Computed values

According to r²SCAN, SrPdSn (P-62m) has an optical reflectivity R at 450 nm of 43 %, an optical reflectivity R at 550 nm of 53 %, an optical reflectivity R at 633 nm of 53 % and an optical reflectivity R at 650 nm of 51 %.

At the r²SCAN level, W$_{2}$Rh$_{2}$Pt (C2/c) shows an optical reflectivity R at 450 nm of 60 %, an optical reflectivity R at 550 nm of 60 %, an optical reflectivity R at 633 nm of 61 % and an optical reflectivity R at 650 nm of 61 %.